Calculated properties

NiMg5 (space group P-62m, #189), Sn at the Mg position (Sn(Mg)) (next to 10 Mg and 2 Ni), substituted fraction x = 1/30 | vdW-DF | mean density of states in a window of roughly ±0.4 eV centred on E_F: 0.405 states/eV per atom
CaTiSb2 (space group R3m), (11-20) surface, 6.0 Å film | r²SCAN | ionization potential: 3.5 eV
TlK2Br3 (space group Immm, #71), (0 1 0) face, slab thickness = 16.3 Å | r²SCAN | surface energy σ: 0.1 J m-2
beryllium telluride (BeTe) (space group P42/mnm, #136), S at the Te position (S(Te)), substituted fraction x = 1/16 | HSE06 | energy of substitution: -0.9 eV
ordered GeSe0.25Te0.75 (space group Cm, #8), neutral vacancy on the Se sublattice (V(Se)), 32-site supercell, all Δμ = 0 relative to the elemental phases | LDA (remark: doubtful: it includes the strain energy of another functional's geometry) | defect formation enthalpy ΔH_f: 2.4 eV
AlPd2Zr3 (space group P4/mmm, #123) | v2-sregTM | calculated energy band gap: 0.0 eV
Sb3Te2 (space group R-3m, #166), (10-11) face, slab thickness = 10.9 Å | HSE06 | vacuum work function: 4.9 eV
ScTi5Co6 (space group Immm), neutral Co-on-Ti antisite (site 2 of 3), 24-atom cell | r²SCAN | avg. 1NN radial relaxation around the defect (+ outward, − inward): 0.035 Å | largest displacement of a host atom: 0.096 Å